Simulation summary

At the GGA-PBEsol level, a Fe atom occupying a vanadium lattice site (Fe_V) in tetragonal LaVO4 (substituted fraction x = 1/6) (remark: doubtful: two programs disagree under PBEsol) shows a substitution energy of 5.7 eV. According to HSE, a Zn atom occupying a Ga lattice site (Zn_Ga) (site 1 of 4) in Ga2AlAsSb2 in Pm, No. 6 (substituted fraction x = 1/8) has a substitution energy of 0.8 eV. At the TM level, a Zn atom occupying a Rh lattice site (Zn_Rh) in Ti2Rh in I4/mmm, No. 139 (substituted fraction x = 1/9) (remark: doubtful: it includes the strain energy of another functional's geometry) shows a substitution energy of 1.6 eV. According to vdW-DF2, Ge substituting for Ga in InGaAsSb in Pmn21 (1 in 8) has a substitution energy of 0.8 eV. According to GGA-PBEsol, a Zr atom occupying a Ca lattice site (Zr_Ca) in Ca2Mg3Ir in P6_3/mmc, No. 194 (substituted fraction x = 1/12) has a substitution energy of 0.2 eV. At the DFT-LDA level, a Se atom occupying a Sb lattice site (Se_Sb) in Al8PAs6Sb in Pmm2, No. 25 (substituted fraction x = 1/4) (remark: doubtful: it includes the strain energy of another functional's geometry) shows a substitution energy of -0.6 eV. According to r²SCAN, Ta substituting for Hf in Hf4SiP in P4/mcc (1 in 16) has a substitution energy of 0.6 eV. At the r²SCAN level, a P atom occupying a N lattice site (P_N) in ZrTiN in Pmmn, No. 59 (substituted fraction x = 1/8) shows a substitution energy of 2.7 eV. At the rev-vdW-DF2 level, La substituting for Hf in Hf3Zn3N in Fd-3m (1 in 12) (remark: doubtful: it includes the strain energy of another functional's geometry) shows a substitution energy of 1.8 eV. According to HSE, a Br atom occupying a Te lattice site (Br_Te) in Pb3S2Te in P-1, No. 2 (substituted fraction x = 1/4) (remark: doubtful: it includes the strain energy of another functional's geometry) has a substitution energy of -0.2 eV. At the HSE level, an As atom occupying a P lattice site (As_P) in W3P in C2, No. 5 (substituted fraction x = 1/8) shows a substitution energy of 1.6 eV. At the GGA-PBEsol level, a Mo atom occupying a Ti lattice site (Mo_Ti) in TiV5Pd2 in P-4m2, No. 115 (substituted fraction x = 1/4) shows a substitution energy of 0.7 eV. According to BEEF-vdW, a Zn atom occupying a Ga lattice site (Zn_Ga) in GaAl3N2P2 in P3m1, No. 156 (substituted fraction x = 1/4) (remark: doubtful: it includes the strain energy of another functional's geometry) has a substitution energy of 0.3 eV. At the rev-vdW-DF2 level, a Ge atom occupying a Sn lattice site (Ge_Sn) (next to 4 Au and 2 Sb) in AuSn3Sb2 in I4/mmm, No. 139 (substituted fraction x = 1/15) (remark: doubtful: it includes the strain energy of another functional's geometry) shows a substitution energy of 0.6 eV. According to r²SCAN, a Fe atom occupying a Zn lattice site (Fe_Zn) (site 5 of 5) in CdZn5S2Se4 in P1, No. 1 (substituted fraction x = 1/10) has a substitution energy of 1.1 eV. According to GGA-PBEsol, a Si atom occupying an O lattice site (Si_O) in rock-salt BaO (substituted fraction x = 1/27) has a substitution energy of 8.2 eV. At the r²SCAN level, a Ge atom occupying a Cu lattice site (Ge_Cu) (site 2 of 2) in famatinite-type Cu3AsSe4 (substituted fraction x = 1/12) shows a substitution energy of 0.9 eV. According to GGA-PBEsol, a Mn atom occupying a Cu lattice site (Mn_Cu) in CuBS2 in I-42d, No. 122 (substituted fraction x = 1/8) has a substitution energy of 1.2 eV. At the mBEEF level, Nb substituting for Pd in A15 V3Pd in Pm-3n (1 in 8) (remark: doubtful: it includes the strain energy of another functional's geometry) shows a substitution energy of 0.7 eV. At the GGA-PBEsol level, a Nb atom occupying a Ta lattice site (Nb_Ta) in TiTaMoAl in P4mm, No. 99 (substituted fraction x = 1/8) shows a substitution energy of 0.0 eV. According to HSE, a Ge atom occupying a Si lattice site (Ge_Si) in Ga2SiTe in I-42d, No. 122 (substituted fraction x = 1/8) has a substitution energy of -0.2 eV. According to r2SCAN+SOC, a W atom occupying a Nb lattice site (W_Nb) in Mg4ZrNb3N8 in R-3m, No. 166 (substituted fraction x = 1/6) (remark: doubtful: it includes the strain energy of another functional's geometry) has a substitution energy of 2.1 eV. At the HSE level, a Ga atom occupying a Zn lattice site (Ga_Zn) (site 1 of 2) in MgZn4Te5 in I-4m2, No. 119 (substituted fraction x = 1/12) (remark: doubtful: it includes the strain energy of another functional's geometry) shows a substitution energy of 1.5 eV. According to r2SCAN+rVV10, a Mo atom occupying a Zr lattice site (Mo_Zr) in ZrSe3 in P2_1/m, No. 11 (substituted fraction x = 1/12) has a substitution energy of 3.9 eV.